Computed values

At the DFT-PBE level, a neutral vacant cesium site in tetragonal CsSeO4 (I41/amd) (24-site supercell, all Δμ = 0 relative to the elemental phases) (remark: doubtful: it includes the strain energy of another functional's geometry) shows a formation energy E_f of 6.86 eV. In the lab, Cu (fcc, Fm-3m) shows a vacancy formation energy of 1.3 eV (labelled unrelaxed). At the DFT-r2SCAN level, the neutral vacancy in fcc copper (27-site supercell, all Δμ = 0 relative to the elemental phases) shows a formation energy E_f of 1.04 eV. At the DFT-PBEsol level, a neutral vacant hafnium site in hexagonal HfZrN2 (P-6m2) (36-site supercell, all Δμ = 0 relative to the elemental phases) shows a formation energy E_f of 4.39 eV. According to DFT-PBEsol, a neutral vacant niobium site (next to 3 C and 3 N) in hexagonal Nb3CN2 (P-6m2) (24-site supercell, all Δμ = 0 relative to the elemental phases) has a formation energy E_f of 4.49 eV. According to DFT-PBEsol, a neutral vacant silicon site in α-zirconium monosilicide (32-atom supercell, Zr-rich conditions) has a formation energy E_f of 1.08 eV. At the DFT (LDA) level, a neutral vacant selenium site (next to 3 Mo) in hexagonal MoWSe4 (P-6m2) (24-site supercell, all Δμ = 0 relative to the elemental phases) (remark: doubtful: it includes the strain energy of another functional's geometry) shows a formation energy E_f of 3.19 eV. At the DFT-PBE level, a neutral aluminum self-interstitial in rhombohedral InAlO3 (R3m) (35-site supercell, all Δμ = 0 relative to the elemental phases) (remark: doubtful) shows a formation energy E_f of 2.85 eV. At the PET-MAD-S 1.6 (machine-learned potential) level, a neutral cadmium-on-sodium antisite defect in hexagonal Na2CdSn (P63/mmc) (32-site supercell, all Δμ = 0 relative to the elemental phases) shows a formation energy E_f of 0.75 eV. According to r²SCAN+rVV10, a neutral vacant selenium site in tetragonal CdZnSe2 (P-4m2) ((001) biaxial strain ε = +3%, 32-atom cell, relative to the pure elements) (remark: doubtful: it includes the strain energy of another functional's geometry) has a formation energy E_f of 3.06 eV. At the DFT-PBE level, a neutral vacant zirconium site in trigonal TiZr2N3 (P-3m1) (24-site supercell, all Δμ = 0 relative to the elemental phases) shows a formation energy E_f of 2.95 eV. According to DFT-r2SCAN, a neutral vacant carbon site in trigonal Si3CGe2 (P3m1) (24-site supercell, all Δμ = 0 relative to the elemental phases) (remark: doubtful: it includes the strain energy of another functional's geometry) has a formation energy E_f of -0.78 eV. According to DFT-PBE, a neutral zinc-on-tin antisite defect in tetragonal copper zinc tin sulfide (Cu2ZnSnS4) (I-4) (32-site supercell, all Δμ = 0 relative to the elemental phases) (remark: doubtful: it includes the strain energy of another functional's geometry) has a formation energy E_f of -0.29 eV. At the DFT-r2SCAN level, a neutral nitrogen-on-carbon antisite defect in orthorhombic Nb2CN (Imm2) (32-site supercell, all Δμ = 0 relative to the elemental phases) shows a formation energy E_f of -2.14 eV. According to DFT-PBE, a neutral selenium-on-tungsten antisite defect in trigonal WMoSeTe3 (P3m1) (24-site supercell, all Δμ = 0 relative to the elemental phases) (remark: doubtful: it includes the strain energy of another functional's geometry) has a formation energy E_f of 2.16 eV. At the DFT-PBE level, a neutral aluminum self-interstitial in monoclinic In2Ga3AlN6 (Cm) (36-site supercell, all Δμ = 0 relative to the elemental phases) shows a formation energy E_f of 5.28 eV. According to DFT-PBE, a neutral N vacancy (next to 4 Ti and 2 Zr) in Zr3Ti5N4 (Amm2) (24-atom cell, from the pure elements) (remark: doubtful: it includes the strain energy of another functional's geometry) has a formation energy E_f of 4.41 eV. According to DFT-r2SCAN, a neutral vacant oxygen site (site 1 of 5) in orthorhombic LaAs3O9 (C2221) (26-site supercell, all Δμ = 0 relative to the elemental phases) (remark: doubtful: it includes the strain energy of another functional's geometry) has a formation energy E_f of 2.52 eV. According to PET-MAD-S 1.6 (machine-learned potential), a neutral vacant germanium site (site 5 of 5) in rhombohedral Ge5Si9 (R3m) (42-atom supercell, Si-rich conditions) has a formation energy E_f of 2.97 eV. According to DFT-PBE, a neutral As vacancy in Sr2AsF (P4/mmm) (under -3% of biaxial strain in the (001) plane (on the ordered crystal's own axes), 32-atom cell, from the pure elements) (remark: doubtful: it includes the strain energy of another functional's geometry) has a formation energy E_f of 3.79 eV. At the DFT-PBE level, a neutral vacant silicon site in tetragonal SiC7 (P-42m) (biaxially strained by -1% in the (001) plane, supercell of 32 atoms, carbon-rich) shows a formation energy E_f of 7.35 eV. According to DFT-PBEsol, a neutral vacant oxygen site (next to 1 Sn) in orthorhombic potassium stannate (K2SnO3) (Pnma) (24-site supercell, all Δμ = 0 relative to the elemental phases) has a formation energy E_f of 2.82 eV. At the DFT-PBEsol level, a neutral iodine-on-bromine antisite defect in orthorhombic CsCaI2Br (Pmmm) (30-site supercell, all Δμ = 0 relative to the elemental phases) shows a formation energy E_f of 0.69 eV. According to PET-OMat-S (machine-learned potential), a neutral vacant selenium site (next to 3 Ti) in trigonal TiSnSe4 (P-3m1) (24-site supercell, all Δμ = 0 relative to the elemental phases) (remark: doubtful: it includes the strain energy of another functional's geometry) has a formation energy E_f of 1.90 eV. At the DFT-r2SCAN level, a neutral vacant arsenic site in zinc-blende gallium(III) arsenide (F-43m) (32-atom supercell, As-rich conditions) (remark: doubtful: it includes the strain energy of another functional's geometry) shows a formation energy E_f of 4.09 eV. At the PET-OMat-S (machine-learned potential) level, a neutral Hf vacancy (4-fold site) in Hf2SnSiO8 (I-4m2) (24-atom cell, from the pure elements) shows a formation energy E_f of 16.89 eV. In the lab, Si (Fd-3m) shows a vacancy formation energy of 3.6 eV (EPR). According to PW91, a neutral Si vacancy in diamond cubic Si (Fd-3m) (32-atom cell, from the pure elements) (remark: doubtful: it includes the strain energy of another functional's geometry) has a formation energy E_f of 3.46 eV. At the vdW-DF-cx level, a neutral Mo vacancy (site 1 of 2) in TaMo3S8 (P-6m2) (36-atom cell, from the pure elements) (remark: doubtful: it includes the strain energy of another functional's geometry) shows a formation energy E_f of 6.87 eV. At the PBEsol+D3(BJ) level, a neutral hydrogen interstitial in orthorhombic lithium magnesium nitride (24-site supercell, all Δμ = 0 relative to the elemental phases) (remark: doubtful: it includes the strain energy of another functional's geometry) shows a formation energy E_f of 1.68 eV. At the PET-OMat-S (machine-learned potential) level, a neutral W-on-S antisite in a sheet of WSSe (36-atom cell, from the pure elements) shows a formation energy E_f of 6.08 eV. According to PET-OMat-S (machine-learned potential), a neutral vacant copper site (8-fold site) in monoclinic Ag3Cu5O4 (P2/m) (24-site supercell, all Δμ = 0 relative to the elemental phases) has a formation energy E_f of 0.64 eV. According to DFT-PBE, a neutral vacant copper site in hexagonal SrCuP (P63/mmc) (24-site supercell, all Δμ = 0 relative to the elemental phases) (remark: doubtful: it includes the strain energy of another functional's geometry) has a formation energy E_f of 0.59 eV. According to DFT (LDA), a neutral vacant nitrogen site in rhombohedral Ti2CN (R-3m) (28-site supercell, all Δμ = 0 relative to the elemental phases) (remark: doubtful: it includes the strain energy of another functional's geometry) has a formation energy E_f of 3.10 eV.